Calculated properties

Calculations on GdNiO2 (C2/m) with HSE yield a total magnetic moment per atom of 0.00 μB per atom. Calculations on BiInO3 (bismuth indate) (Cmc21) with r²SCAN yield a total magnetic moment per atom of 0.00 μB per atom. Calculations on BiSc2O5 (P21/c) with r2SCAN+rVV10 yield a total magnetic moment per atom of 0.00 μB per atom. With HSEsol, we obtain for CsGe (I41/acd) a total magnetic moment per atom of 0.00 μB per atom. Calculations on Be3P2 (beryllium phosphide) (P42/nmc) with r²SCAN yield a total magnetic moment per atom of 0.00 μB per atom. Calculations on RbOs(BO3)2 (R-3) with r²SCAN yield a total magnetic moment per atom of 0.00 μB per atom. With r²SCAN, we obtain for ordered Hf0.5Zr0.5O (P-6) a total magnetic moment per atom of 0.00 μB per atom. With r²SCAN, we obtain for HfFeCu2 (P-1) a total magnetic moment per atom of 0.00 μB per atom.